Simulation summary

Pb2Si4C3Ge3 (space group P3m1) | rev-vdW-DF2 | density of states within about 0.4 eV of the Fermi level: 0.255 states/eV per atom